First-principles data

| crystal | symmetry | theory | result |
|---|---|---|---|
| Na3Bi2ScS6 | C2/m | r²SCAN | electron DOS mass mde 1.3 m₀; CB effective density of states at 300 K 3.8e+19 cm⁻³; energy distance from the lowest conduction band to the next 0.53 eV; hole effective mass 0.58 m₀; hole density-of-states effective mass 1.1 m₀; VB effective density of states at 300 K 2.8e+19 cm⁻³ |
| F2SSn2 | C2/m | r²SCAN+rVV10 | electron DOS mass mde 1.0 m₀; CB effective density of states at 300 K 2.7e+19 cm⁻³; energy distance from the lowest conduction band to the next 0.61 eV; hole effective mass 0.71 m₀; hole density-of-states effective mass 0.88 m₀; VB effective density of states at 300 K 2.1e+19 cm⁻³ |
| C16H12N6O2 | P21/c | r²SCAN+rVV10 | electron DOS mass mde 1.9 m₀; CB effective density of states at 300 K 6.7e+19 cm⁻³; energy distance from the lowest conduction band to the next 0.00 eV; hole effective mass 6.8 m₀; hole density-of-states effective mass 6.1 m₀; VB effective density of states at 300 K 3.8e+20 cm⁻³ |
| NH4Fe(HAsO4)2 | P-1 | r²SCAN+U | electron DOS mass mde 24 m₀; CB effective density of states at 300 K 2.9e+21 cm⁻³; CB1–CB2 separation within the CBM spin channel 0.00 eV; hole effective mass 32 m₀; hole density-of-states effective mass 14 m₀; VB effective density of states at 300 K 1.3e+21 cm⁻³ |
| Rb3Tm3ThTe8 | R-3m | r²SCAN+rVV10 | electron DOS mass mde 0.74 m₀; CB effective density of states at 300 K 1.6e+19 cm⁻³; energy distance from the lowest conduction band to the next 0.03 eV; hole effective mass 0.65 m₀; hole density-of-states effective mass 1.5 m₀; VB effective density of states at 300 K 4.7e+19 cm⁻³ |
| K2MnSnCl6 | P-1 | r²SCAN+U+rVV10 | electron DOS mass mde 1.7 m₀; CB effective density of states at 300 K 5.7e+19 cm⁻³; CB1–CB2 separation within the CBM spin channel 0.23 eV; hole effective mass 1.5 m₀; hole density-of-states effective mass 1.7 m₀; VB effective density of states at 300 K 5.3e+19 cm⁻³ |
| SrI2·2H2O | C2/c | r²SCAN | electron DOS mass mde 0.29 m₀; CB effective density of states at 300 K 4e+18 cm⁻³; energy distance from the lowest conduction band to the next 0.90 eV; hole effective mass 0.98 m₀; hole density-of-states effective mass 2.4 m₀; VB effective density of states at 300 K 9.3e+19 cm⁻³ |
| Ga2MgO6Sn | R3 | r²SCAN | electron DOS mass mde 0.27 m₀; CB effective density of states at 300 K 3.6e+18 cm⁻³; energy distance from the lowest conduction band to the next 3.49 eV; hole effective mass 2.7 m₀; hole density-of-states effective mass 8.0 m₀; VB effective density of states at 300 K 5.7e+20 cm⁻³ |
| CuMn5O16P4 | P21 | r²SCAN+U | electron DOS mass mde 7.1 m₀; CB effective density of states at 300 K 4.8e+20 cm⁻³; CB1–CB2 separation within the CBM spin channel 3.01 eV; hole effective mass 5.0 m₀; hole density-of-states effective mass 4.5 m₀; VB effective density of states at 300 K 2.4e+20 cm⁻³ |
| F6KNiRb2 | I4/mmm | r²SCAN+U | electron DOS mass mde 2.5 m₀; CB effective density of states at 300 K 1e+20 cm⁻³; CB1–CB2 separation within the CBM spin channel 4.96 eV; spin splitting between the conduction band edges 1.40 eV; hole effective mass 3.8 m₀; hole density-of-states effective mass 8.0 m₀ |
| ScTaO4 | Pnc2 | r²SCAN | electron DOS mass mde 1.9 m₀; CB effective density of states at 300 K 6.4e+19 cm⁻³; energy distance from the lowest conduction band to the next 0.23 eV; hole effective mass 4.8 m₀; hole density-of-states effective mass 5.7 m₀; VB effective density of states at 300 K 3.4e+20 cm⁻³ |
| Sr2MgMoO6 | C2/m | r²SCAN | electron DOS mass mde 2.3 m₀; CB effective density of states at 300 K 8.9e+19 cm⁻³; energy distance from the lowest conduction band to the next 0.52 eV; hole effective mass 2.2 m₀; hole density-of-states effective mass 6.2 m₀; VB effective density of states at 300 K 3.9e+20 cm⁻³ |
| Rb4BiH | Cmcm | r²SCAN+rVV10 | electron DOS mass mde 0.28 m₀; CB effective density of states at 300 K 3.6e+18 cm⁻³; energy distance from the lowest conduction band to the next 0.61 eV; hole effective mass 1.4 m₀; hole density-of-states effective mass 1.6 m₀; VB effective density of states at 300 K 5.2e+19 cm⁻³ |
| Cl4Tl2Zn | P21/m | r²SCAN+rVV10 | electron DOS mass mde 0.91 m₀; CB effective density of states at 300 K 2.2e+19 cm⁻³; energy distance from the lowest conduction band to the next 0.16 eV; hole effective mass 1.9 m₀; hole density-of-states effective mass 3.1 m₀; VB effective density of states at 300 K 1.3e+20 cm⁻³ |
| CaNb2O(P4O13)(P2O7) | C2/m | r²SCAN | electron DOS mass mde 4.9 m₀; CB effective density of states at 300 K 2.8e+20 cm⁻³; energy distance from the lowest conduction band to the next 0.37 eV; hole effective mass 4.5 m₀; hole density-of-states effective mass 7.3 m₀; VB effective density of states at 300 K 4.9e+20 cm⁻³ |
| C4H6EuN3O7 | P3221 | r²SCAN+rVV10 | electron DOS mass mde 8.1 m₀; CB effective density of states at 300 K 5.7e+20 cm⁻³; CB1–CB2 separation within the CBM spin channel 0.01 eV; spin splitting between the conduction band edges 0.10 eV; hole effective mass 27 m₀; hole density-of-states effective mass 8.6 m₀ |
| Ag2S2Se2SiSr | C2 | r²SCAN | electron DOS mass mde 0.27 m₀; CB effective density of states at 300 K 3.5e+18 cm⁻³; energy distance from the lowest conduction band to the next 1.45 eV; hole effective mass 0.40 m₀; hole density-of-states effective mass 0.42 m₀; VB effective density of states at 300 K 6.8e+18 cm⁻³ |
| La2(C4O4)(SO4)2·4H2O | P21/c | r²SCAN+rVV10 | electron DOS mass mde 12 m₀; CB effective density of states at 300 K 9.8e+20 cm⁻³; energy distance from the lowest conduction band to the next 0.00 eV; hole effective mass 12 m₀; hole density-of-states effective mass 7.7 m₀; VB effective density of states at 300 K 5.4e+20 cm⁻³ |
| Cl6IRb | C2/c | r²SCAN+rVV10 | electron DOS mass mde 4.7 m₀; CB effective density of states at 300 K 2.6e+20 cm⁻³; energy distance from the lowest conduction band to the next 0.06 eV; hole effective mass 1.8 m₀; hole density-of-states effective mass 1.6 m₀; VB effective density of states at 300 K 5.1e+19 cm⁻³ |
| Cs2F6Re | P-3m1 | r²SCAN | electron DOS mass mde 22 m₀; CB effective density of states at 300 K 2.7e+21 cm⁻³; CB1–CB2 separation within the CBM spin channel 0.01 eV; hole density-of-states effective mass 33 m₀; VB effective density of states at 300 K 4.7e+21 cm⁻³; energy offset ΔE to the next same-spin valence band 0.00 eV |
| SiO2 | P6222 | r²SCAN | electron DOS mass mde 0.53 m₀; CB effective density of states at 300 K 9.6e+18 cm⁻³; energy distance from the lowest conduction band to the next 3.27 eV; hole effective mass 3.5 m₀; hole density-of-states effective mass 9.0 m₀; VB effective density of states at 300 K 6.8e+20 cm⁻³ |
| AgIO2F2 | Cmcm | r²SCAN+rVV10 | electron DOS mass mde 4.2 m₀; CB effective density of states at 300 K 2.2e+20 cm⁻³; energy distance from the lowest conduction band to the next 0.00 eV; hole effective mass 2.9 m₀; hole density-of-states effective mass 9.8 m₀; VB effective density of states at 300 K 7.7e+20 cm⁻³ |
| RbLuCoO3 | Cmcm | r²SCAN+U | electron DOS mass mde 5.3 m₀; CB effective density of states at 300 K 3.1e+20 cm⁻³; CB1–CB2 separation within the CBM spin channel 0.19 eV; hole effective mass 2.5 m₀; hole density-of-states effective mass 4.1 m₀; VB effective density of states at 300 K 2.1e+20 cm⁻³ |
| N4Na6W | P63mc | r²SCAN | electron DOS mass mde 2.6 m₀; CB effective density of states at 300 K 1e+20 cm⁻³; energy distance from the lowest conduction band to the next 1.49 eV; hole effective mass 6.8 m₀; hole density-of-states effective mass 11 m₀; VB effective density of states at 300 K 8.8e+20 cm⁻³ |